Simulation summary

Q: What does ωB97M-V/C-PCM//B3LYP-D4 give for the reaction in which H2O2 in water oxidizes the germanium–tin bond of the GeSn model cluster GeH2(OH)-SnH3 (one-step oxidation, [etchant] = 1 M, 3 extra explicit H2O) (remark: this method missed its lab check; the change with temperature is unreliable; B3LYP-D4 and ωB97M-V disagree, so the saddle may be misplaced; probably too high, as this functional overestimates saddles with a long O-O bond)?
A: The log10 of the Eyring rate per bond in s⁻¹ (80 °C, 1 mol/L of etchant) is -10.6.

Task: estimate the DLPNO-CCSD(T)/CBS//B3LYP-D4 plus ωB97M-V/SMD solvation result for Si-H bond cleavage in Si(SiH3)2(OH)-H (Si cluster model) by aqueous HF (3 additional explicit water molecules, 1 M etchant, associative mechanism) (remark: this method missed its lab check; the change with temperature is unreliable).
Answer: log10 of the Eyring rate per bond in s⁻¹ (80 °C, 1 mol/L of etchant) 0.1

Task: estimate the PBE0-D3(BJ)/SMD//B3LYP-D4 result for the aqueous cleavage of the Ga-As bond of Ga(OH)2(H2O)-AsH2 (a cluster model of GaAs) by acetic acid (3 further explicit waters, etchant at 1 mol/L, a path on which the metal first binds the new group) (remark: this method missed its lab check; the change with temperature is unreliable; a lower path may exist; the metal has fewer neighbors than in many solids, so may react far more easily than its film; the metal may hold too few waters; ωB97M-V's barriers on metals are below measured ones).
Answer: log10 of the Eyring rate per bond in s⁻¹ (80 °C, 1 mol/L of etchant) 0.0

Q: What does PBE0-D3(BJ)/SMD//B3LYP-D4 give for the combined attack of HF and H3O⁺ on a SiH2(GeH3)-GeH3 cluster representing SiGe with Si–Ge bond rupture in aqueous medium (direct mechanism with no adduct intermediate, 3 additional explicit waters, preformed etchant complex at 1 mol/L) (remark: this method missed its lab check; the change with temperature is unreliable; ωB97M-V's barriers for Ge and SiGe are far above those from measured etch rates)?
A: The log10 of the Eyring rate per bond in s⁻¹ (80 °C, 1 mol/L of preassociated etchant) is -7.8.

Task: estimate the LC-ωPBE-D3(BJ)/SMD//B3LYP-D4 result for hydrolysis of Ge(OH)3–OGe(OH)3 (a cluster mimicking GeO2) at the Ge–O bond promoted by NH3(aq) (3 additional explicit water molecules, 1 M etchant, associative mechanism) (remark: this method missed its lab check; the change with temperature is unreliable).
Answer: log10 of the Eyring rate per bond in s⁻¹ (80 °C, 1 mol/L of etchant) 5.5

Q: What does ωB97M-V/C-PCM//B3LYP-D4 give for aqueous silicon–silicon bond oxidation in the SiH(SiH3)(OH)–SiH3 cluster model of Si with peracetic acid as the oxidizer (3 additional explicit water molecules, 1 M etchant, stepwise oxidation) (remark: this method missed its lab check; the change with temperature is unreliable)?
A: The log10 of the Eyring rate per bond in s⁻¹ (80 °C, 1 mol/L of etchant) is -2.3.

Task: estimate the PBE0-D3(BJ)/SMD//B3LYP-D4 result for the aqueous reaction of HF with Ti(OH)3-NHTi(OH)3 (a model cluster for the oxidised surface of titanium nitride) that breaks the Ti–N bond (3 extra explicit H2O, [etchant] = 1 M, incoming ligand coordinates to the metal first) (remark: this method missed its lab check; the change with temperature is unreliable; the metal has fewer neighbors than in many solids, so may react far more easily than its film; the metal may hold too few waters; ωB97M-V's barriers on metals are below measured ones; forms with a further bridge, which can be much lower, were left out).
Answer: log10 of the Eyring rate per bond in s⁻¹ (80 °C, 1 mol/L of etchant) 10.6

Task: estimate the LC-ωPBE-D3(BJ)/SMD//B3LYP-D4 result for the aqueous oxidation of the Si-Si bond of SiH2(OH)-SiH2PH2 (a cluster model of phosphorus-doped silicon) by peracetic acid (3 further explicit waters, etchant at 1 mol/L, multistep oxidation) (remark: this method missed its lab check; the change with temperature is unreliable).
Answer: log10 of the Eyring rate per bond in s⁻¹ (80 °C, 1 mol/L of etchant) -3.6

Task: estimate the r2SCAN-D4/SMD//B3LYP-D4 result for aqueous-phase Si–Si bond scission by water (aided by H3PO4) in the Si(OH)3-SiH3 cluster model of Si (3 additional explicit water molecules, 1 M etchant, associative mechanism) (remark: this method missed its lab check; the change with temperature is unreliable).
Answer: log10 of the Eyring rate per bond in s⁻¹ (80 °C, 1 mol/L of etchant) -2.8 and log10 of the Eyring rate per bond in s⁻¹ (160 °C, 1 mol/L of etchant) -1.7

Task: estimate the LC-ωPBE-D3(BJ)/SMD//B3LYP-D4 result for the Ge–Ge bond-breaking reaction of NH4⁺/HF2⁻ with Ge(GeH3)(OH)2-GeH3, a cluster model for germanium, in water (direct mechanism with no adduct intermediate, 3 additional explicit waters, preformed etchant complex at 1 mol/L) (remark: this method missed its lab check; the change with temperature is unreliable; ωB97M-V's barriers for Ge and SiGe are far above those from measured etch rates).
Answer: log10 of the Eyring rate per bond in s⁻¹ (80 °C, 1 mol/L of preassociated etchant) -10.3

Q: What does PBE0-D3(BJ)/SMD//B3LYP-D4 give for the oxidative attack of H2O2 on the Si–Si bond of the SiGe model cluster SiH2(OH)-Si(SiH3)(GeH3)2 in aqueous solution (3 additional explicit water molecules, 1 M etchant, stepwise oxidation) (remark: this method missed its lab check; the change with temperature is unreliable)?
A: The log10 of the Eyring rate per bond in s⁻¹ (80 °C, 1 mol/L of etchant) is 0.0.

Q: What does r2SCAN-D4/SMD//B3LYP-D4 give for B–O bond rupture in the monoanion [BF(OH)2-OH]⁻ on reaction with HF in aqueous medium (3 additional explicit water molecules, 1 M etchant, dissociative pathway) (remark: this method missed its lab check; the change with temperature is unreliable)?
A: The log10 of the Eyring rate per bond in s⁻¹ (80 °C, 1 mol/L of etchant) is 7.8.